First-principles data

4H-SiC in P63mc, interstitial Pt, 4H polytype, charge +1, spin 1/2, about C1 symmetry, nucleus: Pt with 3 C at 1.93 to 2.18 Å and 4 Si at 2.14 to 2.53 Å, part of the defect, 1.93 Å from the atom with the most spin; r2SCAN on HSE06 geometries; Voronoi spin population of the atom: 0.145 electrons
monoclinic HfO2 in P21/c, N on O's site next to Zr on Hf's site, charge +2, spin 1/2, on the O site with 3 Hf at a mean 2.08 Å, about C1 symmetry, nucleus: Hf with 7 O at 2.03 to 2.26 Å, 3.1 Å from the atom with the most spin; HSE06 hybrid DFT; Voronoi spin population of the atom: 0.010 electrons; s-projected spin magnetization within the atom's PAW sphere: 0.001 electrons; p contribution to the site's PAW-sphere spin magnetisation: 0.001 electrons; d-orbital spin population in the atom's PAW sphere: 0.007 electrons
m-zirconium(IV) oxide, N at the O position next to N at the O position, charge +1, spin 1/2, on the O site with 3 Zr at a mean 2.09 Å and the O site with 3 Zr at a mean 2.09 Å, about C1 symmetry, nucleus: N with 1 N at 1.35 Å and 3 Zr at 2.21 to 2.22 Å, part of the defect, 1.35 Å from the atom with the most spin; r2SCAN on HSE06 geometries; Voronoi spin population of the atom: 0.248 electrons
diamond cubic elemental silicon, Bi at a substitutional site next to Zn at a substitutional site, charge 0, spin 1/2, about Cs symmetry, nucleus: Si with 4 Si at 2.35 to 2.36 Å, 3.76 Å from the atom with the most spin; HSE06 hybrid DFT (remark: probably depends on the cell's size); Voronoi spin population of the atom: 0.033 electrons; s-projected spin magnetization within the atom's PAW sphere: 0.002 electrons; p contribution to the site's PAW-sphere spin magnetisation: 0.014 electrons; d-orbital spin population in the atom's PAW sphere: 0.001 electrons
ordered Hf<sub>0.5</sub>Zr<sub>0.5</sub>O<sub>2</sub> in Pc, La at the Zr position next to a H interstitial, polar orthorhombic phase, Hf and Zr in alternate (001) planes, charge -1, spin 1/2, about C1 symmetry, nucleus: Zr with 7 O at 2.08 to 2.21 Å, 3.29 Å from the atom with the most spin; HSE06 hybrid DFT (remark: this charge is never the stable one); Voronoi spin population of the atom: 0.113 electrons; s-projected spin magnetization within the atom's PAW sphere: 0.008 electrons; d-orbital spin population in the atom's PAW sphere: 0.081 electrons; f-orbital spin population in the atom's PAW sphere: 0.001 electrons
sinoite (disilicon dinitride oxide), Co at the Si position, charge -2, spin 3/2, about C1 symmetry, nucleus: Co with 1 O at 1.87 Å and 3 N at 1.95 to 1.96 Å, part of the defect and with the most spin; r2SCAN on HSE06 geometries; Voronoi spin population of the atom: 2.580 electrons